Relaxed structures from a DFT study of Fe on Ga's site at the As core of the Lomer edge dislocation in GaAs (F-43m)

They can include metastable forms and reference structures, such as a clean host or a free molecule. Learned potentials proposed many of the starting structures, and made any amorphous part.

The defect in the dipole's cell (As280FeGa279, charge +1, net moment 4 μB), relaxed in r2SCAN:
560
Lattice="19.9079 -20.1493 -2.0116 19.9108 20.1493 1.9971 0 0 16.0337" pbc="T T T"
Ga 19.949 -18.001 -0.013
As 22.046 -16.566 -0.013
As 18.081 -16.497 -0.008
Ga 20.452 -12.25 -0.012
Ga 24.442 -12.288 -0.013
Ga 16.554 -12.143 -0.011
Ga 12.635 -11.978 -0.009
As 26.517 -10.889 -0.012
As 18.539 -10.754 -0.011
As 22.464 -10.814 -0.012
As 10.617 -10.669 -0.005
As 14.642 -10.675 -0.01
Ga 8.619 -6.673 0
Ga 12.604 -6.674 -0.009
Ga 16.514 -6.565 -0.01
Ga 20.387 -6.479 -0.01
Ga 24.396 -6.468 -0.011
Ga 28.485 -6.373 -0.011
Ga 32.577 -6.373 -0.012
As 10.614 -5.368 -0.004
As 6.712 -5.226 -0.001
As 14.514 -5.226 -0.007
As 18.37 -5.038 -0.009
As 22.332 -5.027 -0.009
As 26.369 -4.973 -0.011
As 34.677 -4.965 -0.012
As 30.53 -4.848 -0.011
Ga 9.393 -1.247 -0.006
Ga 11.828 -1.249 -0.002
Ga 5.545 -0.826 -0.003
Ga 15.68 -0.827 -0.005
Ga 1.534 -0.74 -0.002
Ga 19.698 -0.744 -0.007
Ga 23.737 -0.697 -0.008
Ga 37.299 -0.661 -0.015
Ga 27.845 -0.602 -0.01
Fe 33.302 -0.643 -0.013
Ga 32.261 2.65 1.935
As 19.539 -19.402 1.99
Ga 18.299 -15.092 1.995
Ga 22.263 -15.144 1.992
As 20.335 -13.67 1.993
As 24.352 -13.743 1.991
As 16.475 -13.518 1.993
Ga 18.546 -9.363 1.993
Ga 22.47 -9.369 1.992
Ga 26.511 -9.396 1.992
Ga 10.615 -9.329 1.999
Ga 14.639 -9.331 1.993
As 8.602 -8.015 2.004
As 12.628 -8.015 1.996
As 16.59 -7.932 1.994
As 20.484 -7.901 1.994
As 24.475 -7.93 1.993
As 28.516 -7.878 1.991
Ga 10.608 -4.037 2
Ga 6.828 -3.865 2.005
Ga 14.392 -3.866 1.996
Ga 18.173 -3.628 1.995
Ga 22.147 -3.597 1.995
Ga 26.245 -3.513 1.992
Ga 34.778 -3.502 1.999
Ga 30.57 -3.359 2.006
As 8.782 -2.522 1.996
As 12.439 -2.524 2.005
As 5.104 -2.217 2
As 16.119 -2.217 1.999
As 20.059 -2.148 1.997
As 24.07 -2.117 1.995
As 36.966 -2.111 1.98
As 28.242 -2.022 1.989
As 32.789 -2.009 1.971
Ga 8.186 1.902 1.998
Ga 13.039 1.901 2.003
Ga 4.055 2.095 2
Ga 17.175 2.092 2
Ga 21.194 2.144 1.998
Ga 25.136 2.206 1.993
Ga 35.942 2.211 1.958
Ga 28.794 2.681 1.978
As 10.615 3.098 2
As 6.243 3.459 1.997
As 14.988 3.454 2.004
As 19.097 3.578 2.002
As 23.072 3.638 2
As 26.772 3.939 1.996
As 34.278 3.925 1.986
As 30.538 4.269 1.987
Ga 8.605 7.715 2
Ga 12.63 7.714 2.001
Ga 16.7 7.858 2.002
Ga 20.691 7.895 2.002
Ga 24.587 8.009 1.999
Ga 28.509 8.172 1.994
As 10.617 9.238 2
As 14.625 9.259 2.001
As 18.679 9.33 2.002
As 22.6 9.395 2
As 26.501 9.474 1.998
Ga 24.622 13.585 1.999
Ga 16.739 13.688 2
Ga 20.749 13.673 1.999
As 18.804 15.124 1.998
As 22.766 15.11 1.997
Ga 19.94 -18.006 3.995
As 22.038 -16.569 3.994
As 18.065 -16.51 3.995
Ga 20.451 -12.251 3.997
Ga 24.44 -12.289 3.995
Ga 16.552 -12.144 3.996
Ga 12.635 -11.978 4
As 26.516 -10.889 3.996
As 18.538 -10.755 3.997
As 22.462 -10.815 3.996
As 10.617 -10.669 4.003
As 14.642 -10.675 3.998
Ga 8.619 -6.673 4.008
Ga 12.604 -6.674 3.999
Ga 16.514 -6.565 3.998
Ga 20.385 -6.479 3.998
Ga 24.394 -6.469 3.997
Ga 28.477 -6.385 4
Ga 32.577 -6.383 4
As 10.614 -5.368 4.004
As 6.712 -5.226 4.007
As 14.514 -5.226 4.001
As 18.37 -5.038 4
As 22.331 -5.028 3.999
As 26.367 -4.975 3.996
As 34.684 -4.98 3.996
As 30.522 -4.868 3.999
Ga 9.391 -1.247 4.003
Ga 11.827 -1.248 4.006
Ga 5.539 -0.826 4.005
Ga 15.681 -0.827 4.003
Ga 1.521 -0.742 4.004
Ga 19.701 -0.744 4.001
Ga 23.743 -0.698 3.998
Ga 37.295 -0.696 3.983
Ga 27.839 -0.622 3.991
Ga 33.199 -0.648 3.983
As 7.74 0.518 4
As 13.484 0.515 4.009
As 3.665 0.692 4.003
As 17.56 0.689 4.005
As 21.595 0.745 4.002
As 25.633 0.82 3.999
As 35.409 0.827 3.975
As 29.288 1.352 3.991
As 31.775 1.35 3.981
Ga 10.616 4.628 4.005
Ga 6.408 4.904 4.002
Ga 14.823 4.901 4.007
Ga 18.878 5.002 4.006
Ga 22.849 5.051 4.003
Ga 26.679 5.308 3.998
Ga 34.371 5.298 3.984
Ga 30.532 5.571 3.987
As 8.584 6.206 4.004
As 12.649 6.205 4.005
As 16.789 6.401 4.007
As 20.81 6.471 4.006
As 24.664 6.635 4.003
As 28.522 6.837 3.996
As 32.538 6.841 3.993
Ga 10.619 10.745 4.005
Ga 14.633 10.753 4.005
Ga 18.67 10.779 4.005
Ga 22.593 10.788 4.004
Ga 26.501 10.819 4.003
As 16.666 12.219 4.003
As 20.655 12.248 4.003
As 24.55 12.216 4.003
As 12.627 12.27 4.003
Ga 22.96 16.522 4.002
Ga 18.981 16.561 3.999
As 21.076 18.002 3.998
As 19.539 -19.403 6.002
Ga 18.29 -15.101 6.001
Ga 22.259 -15.147 5.999
As 20.329 -13.675 5.999
As 24.348 -13.745 5.998
As 16.476 -13.516 6.002
Ga 18.545 -9.363 6.001
Ga 22.469 -9.369 6
Ga 26.508 -9.4 6.001
Ga 10.614 -9.329 6.008
Ga 14.638 -9.331 6.002
As 8.603 -8.015 6.012
As 12.628 -8.015 6.004
As 16.589 -7.932 6.003
As 20.483 -7.902 6.002
As 24.474 -7.93 6.001
As 28.513 -7.884 6.002
Ga 10.608 -4.037 6.008
Ga 6.828 -3.865 6.013
Ga 14.392 -3.865 6.004
Ga 18.173 -3.628 6.004
Ga 22.146 -3.597 6.003
Ga 26.238 -3.521 6.001
Ga 34.815 -3.525 5.999
Ga 30.534 -3.372 6.001
As 8.782 -2.522 6.004
As 12.439 -2.523 6.013
As 5.104 -2.217 6.009
As 16.119 -2.216 6.008
As 20.059 -2.148 6.006
As 24.07 -2.116 6.003
As 36.975 -2.114 5.994
As 28.234 -2.022 6
As 32.819 -2.025 6.007
Ga 8.182 1.901 6.006
Ga 13.039 1.9 6.011
Ga 4.049 2.093 6.007
Ga 17.176 2.092 6.009
Ga 21.196 2.143 6.006
Ga 25.137 2.204 6.004
Ga 35.913 2.197 5.983
Ga 28.797 2.682 5.996
Ga 32.259 2.679 5.989
As 10.614 3.097 6.008
As 6.239 3.458 6.005
As 14.988 3.453 6.012
As 19.098 3.577 6.01
As 23.073 3.637 6.008
As 26.774 3.937 6.003
As 34.28 3.936 5.996
As 30.529 4.283 5.999
Ga 8.604 7.713 6.008
Ga 12.63 7.713 6.009
Ga 16.7 7.858 6.011
Ga 20.691 7.895 6.01
Ga 24.587 8.009 6.007
Ga 28.51 8.17 6
As 10.617 9.236 6.008
As 14.626 9.258 6.009
As 18.679 9.33 6.009
As 22.601 9.395 6.009
As 26.502 9.473 6.006
Ga 24.623 13.584 6.008
Ga 16.749 13.678 6.009
Ga 20.751 13.672 6.007
As 18.807 15.123 6.004
As 22.768 15.11 6.005
Ga 19.94 -18.006 8.009
As 22.038 -16.569 8.004
As 18.065 -16.51 8.007
Ga 20.45 -12.252 8.002
Ga 24.439 -12.291 8.003
Ga 16.552 -12.144 8.008
Ga 12.635 -11.978 8.012
As 26.515 -10.892 8.004
As 18.538 -10.755 8.006
As 22.462 -10.815 8.003
As 10.617 -10.67 8.013
As 14.642 -10.675 8.007
Ga 8.619 -6.673 8.017
Ga 12.604 -6.674 8.008
Ga 16.514 -6.565 8.006
Ga 20.385 -6.479 8.006
Ga 24.393 -6.47 8.006
Ga 28.475 -6.386 8.006
Ga 32.578 -6.387 8.005
As 10.614 -5.368 8.013
As 6.712 -5.226 8.015
As 14.514 -5.226 8.01
As 18.37 -5.038 8.008
As 22.331 -5.028 8.007
As 26.367 -4.976 8.006
As 34.685 -4.98 8.005
As 30.525 -4.864 8.005
Ga 9.391 -1.247 8.011
Ga 11.827 -1.248 8.015
Ga 5.539 -0.827 8.014
Ga 15.681 -0.827 8.011
Ga 1.522 -0.744 8.015
Ga 19.702 -0.744 8.01
Ga 23.742 -0.699 8.009
Ga 37.303 -0.701 8.002
Ga 27.835 -0.623 8.007
Ga 33.221 -0.624 8.004
As 7.739 0.517 8.009
As 13.484 0.515 8.017
As 3.664 0.691 8.012
As 17.561 0.689 8.013
As 21.595 0.745 8.011
As 25.633 0.82 8.01
As 35.417 0.824 8.001
As 29.286 1.35 8.005
As 31.772 1.352 8.004
Ga 10.615 4.628 8.013
Ga 6.405 4.903 8.01
Ga 14.823 4.9 8.015
Ga 18.879 5.001 8.014
Ga 22.849 5.051 8.012
Ga 26.681 5.306 8.008
Ga 34.374 5.303 8.002
Ga 30.529 5.577 8.005
As 8.582 6.205 8.011
As 12.649 6.204 8.013
As 16.79 6.4 8.015
As 20.811 6.471 8.014
As 24.666 6.633 8.011
As 28.519 6.841 8.007
As 32.537 6.842 8.003
Ga 10.618 10.74 8.013
Ga 14.635 10.748 8.014
Ga 18.673 10.775 8.014
Ga 22.593 10.788 8.013
Ga 26.503 10.817 8.011
As 16.669 12.214 8.013
As 20.655 12.247 8.011
As 24.551 12.215 8.011
As 12.628 12.264 8.013
Ga 22.961 16.522 8.01
Ga 18.99 16.554 8.009
As 21.076 18.002 8.006
As 19.539 -19.402 10.014
Ga 18.298 -15.092 10.008
Ga 22.262 -15.145 10.008
As 20.334 -13.67 10.006
As 24.351 -13.744 10.007
As 16.475 -13.518 10.012
Ga 18.546 -9.363 10.01
Ga 22.469 -9.37 10.008
Ga 26.508 -9.4 10.008
Ga 10.615 -9.329 10.017
Ga 14.638 -9.331 10.011
As 8.603 -8.015 10.02
As 12.628 -8.015 10.013
As 16.589 -7.932 10.011
As 20.483 -7.902 10.01
As 24.474 -7.931 10.01
As 28.513 -7.885 10.009
Ga 10.608 -4.037 10.017
Ga 6.828 -3.865 10.021
Ga 14.392 -3.866 10.012
Ga 18.173 -3.628 10.012
Ga 22.146 -3.597 10.012
Ga 26.237 -3.521 10.012
Ga 34.815 -3.525 10.01
Ga 30.534 -3.372 10.01
As 8.782 -2.522 10.013
As 12.439 -2.523 10.022
As 5.104 -2.217 10.018
As 16.119 -2.217 10.016
As 20.059 -2.148 10.014
As 24.07 -2.116 10.013
As 36.975 -2.114 10.01
As 28.234 -2.022 10.013
As 32.818 -2.025 10.001
Ga 8.182 1.901 10.014
Ga 13.039 1.9 10.02
Ga 4.049 2.093 10.017
Ga 17.176 2.092 10.017
Ga 21.196 2.143 10.016
Ga 25.137 2.204 10.016
Ga 35.913 2.198 10.018
Ga 28.797 2.682 10.015
Ga 32.26 2.679 10.019
As 10.614 3.097 10.017
As 6.239 3.458 10.013
As 14.988 3.453 10.021
As 19.098 3.577 10.019
As 23.073 3.637 10.017
As 26.774 3.937 10.012
As 34.28 3.937 10.009
As 30.529 4.282 10.011
Ga 8.603 7.712 10.016
Ga 12.63 7.711 10.018
Ga 16.701 7.856 10.019
Ga 20.692 7.893 10.018
Ga 24.588 8.009 10.015
Ga 28.51 8.171 10.014
As 10.616 9.233 10.017
As 14.626 9.255 10.018
As 18.68 9.328 10.019
As 22.601 9.395 10.017
As 26.502 9.473 10.016
Ga 24.623 13.584 10.016
Ga 16.751 13.675 10.017
Ga 20.752 13.671 10.016
As 18.807 15.123 10.015
As 22.767 15.11 10.014
Ga 19.949 -18.001 12.017
As 22.046 -16.566 12.011
As 18.081 -16.497 12.01
Ga 20.452 -12.25 12.012
Ga 24.441 -12.289 12.012
Ga 16.554 -12.143 12.016
Ga 12.635 -11.978 12.02
As 26.517 -10.889 12.014
As 18.539 -10.754 12.014
As 22.463 -10.814 12.012
As 10.617 -10.669 12.021
As 14.642 -10.675 12.015
Ga 8.619 -6.673 12.025
Ga 12.604 -6.674 12.016
Ga 16.514 -6.565 12.015
Ga 20.386 -6.479 12.014
Ga 24.394 -6.469 12.014
Ga 28.476 -6.385 12.011
Ga 32.577 -6.383 12.011
As 10.614 -5.368 12.021
As 6.712 -5.226 12.024
As 14.514 -5.226 12.018
As 18.37 -5.038 12.016
As 22.331 -5.028 12.016
As 26.367 -4.975 12.016
As 34.684 -4.979 12.014
As 30.521 -4.868 12.012
Ga 9.392 -1.247 12.02
Ga 11.827 -1.248 12.023
Ga 5.539 -0.826 12.023
Ga 15.681 -0.827 12.02
Ga 1.521 -0.742 12.026
Ga 19.701 -0.744 12.019
Ga 23.743 -0.698 12.019
Ga 37.295 -0.696 12.02
Ga 27.839 -0.622 12.023
Ga 33.199 -0.647 12.024
As 7.74 0.518 12.017
As 13.484 0.515 12.026
As 3.665 0.692 12.021
As 17.56 0.689 12.022
As 21.595 0.745 12.02
As 25.633 0.82 12.02
As 35.409 0.827 12.027
As 29.289 1.352 12.02
As 31.775 1.351 12.028
Ga 10.616 4.628 12.021
Ga 6.407 4.904 12.018
Ga 14.823 4.9 12.024
Ga 18.878 5.001 12.023
Ga 22.849 5.051 12.022
Ga 26.679 5.308 12.017
Ga 34.371 5.298 12.02
Ga 30.532 5.571 12.022
As 8.584 6.205 12.02
As 12.649 6.204 12.022
As 16.789 6.4 12.024
As 20.81 6.471 12.023
As 24.664 6.635 12.019
As 28.522 6.838 12.018
As 32.538 6.841 12.013
Ga 10.618 10.74 12.021
Ga 14.635 10.748 12.021
Ga 18.673 10.775 12.022
Ga 22.593 10.788 12.021
Ga 26.502 10.819 12.02
As 16.669 12.214 12.021
As 20.655 12.247 12.021
As 24.55 12.216 12.019
As 12.628 12.264 12.021
Ga 22.961 16.522 12.019
Ga 18.99 16.554 12.02
As 21.076 18.002 12.017
As 19.558 -19.399 14.019
Ga 18.3 -15.091 14.018
Ga 22.264 -15.144 14.016
As 20.336 -13.669 14.016
As 24.353 -13.743 14.016
As 16.477 -13.517 14.019
Ga 18.546 -9.363 14.018
Ga 22.47 -9.369 14.017
Ga 26.511 -9.396 14.018
Ga 10.614 -9.329 14.025
Ga 14.639 -9.331 14.019
As 8.602 -8.015 14.029
As 12.628 -8.015 14.021
As 16.59 -7.932 14.019
As 20.484 -7.901 14.019
As 24.475 -7.93 14.018
As 28.516 -7.878 14.02
Ga 10.608 -4.037 14.025
Ga 6.828 -3.865 14.03
Ga 14.392 -3.866 14.02
Ga 18.173 -3.628 14.021
Ga 22.147 -3.597 14.02
Ga 26.245 -3.513 14.02
Ga 34.779 -3.501 14.011
Ga 30.57 -3.359 14.004
As 8.782 -2.522 14.021
As 12.44 -2.524 14.03
As 5.104 -2.217 14.026
As 16.119 -2.217 14.025
As 20.059 -2.148 14.023
As 24.07 -2.117 14.022
As 36.967 -2.111 14.024
As 28.241 -2.022 14.024
As 32.789 -2.009 14.036
Ga 8.185 1.902 14.023
Ga 13.039 1.901 14.028
Ga 4.054 2.095 14.025
Ga 17.175 2.092 14.026
Ga 21.194 2.144 14.024
Ga 25.136 2.206 14.026
Ga 35.942 2.211 14.044
Ga 28.794 2.681 14.033
As 10.615 3.097 14.025
As 6.243 3.459 14.022
As 14.988 3.453 14.029
As 19.097 3.578 14.027
As 23.072 3.638 14.025
As 26.773 3.939 14.02
As 34.279 3.925 14.019
As 30.537 4.271 14.022
Ga 8.604 7.713 14.025
Ga 12.63 7.713 14.026
Ga 16.7 7.858 14.028
Ga 20.691 7.895 14.027
Ga 24.587 8.009 14.024
Ga 28.509 8.172 14.021
As 10.617 9.236 14.026
As 14.625 9.258 14.027
As 18.679 9.33 14.028
As 22.601 9.395 14.025
As 26.501 9.474 14.023
Ga 24.623 13.585 14.024
Ga 16.748 13.678 14.025
Ga 20.751 13.672 14.025
As 18.807 15.123 14.025
As 22.767 15.11 14.022
Ga 32.26 2.652 14.074
As 7.744 0.518 16.025
As 13.483 0.515 16.034
As 3.674 0.693 16.029
As 17.558 0.689 16.03
As 21.59 0.745 16.028
As 25.625 0.817 16.026
As 35.418 0.842 16.018
As 31.808 1.231 16.021
As 29.303 1.352 16.022
Ga 10.616 4.628 16.03
Ga 6.409 4.904 16.027
Ga 14.823 4.901 16.032
Ga 18.877 5.002 16.031
Ga 22.848 5.052 16.029
Ga 26.679 5.307 16.025
Ga 34.375 5.298 16.019
Ga 30.529 5.572 16.022
As 8.585 6.206 16.029
As 12.649 6.205 16.031
As 16.789 6.401 16.033
As 20.809 6.472 16.032
As 24.664 6.635 16.028
As 28.52 6.84 16.024
As 32.538 6.839 16.02
Ga 10.619 10.745 16.029
Ga 14.633 10.753 16.03
Ga 18.67 10.779 16.032
Ga 22.592 10.788 16.03
Ga 26.501 10.819 16.028
As 16.666 12.219 16.031
As 20.655 12.248 16.029
As 24.55 12.216 16.028
As 12.627 12.27 16.031
Ga 22.96 16.523 16.027
Ga 18.981 16.56 16.029
As 21.076 18.002 16.026
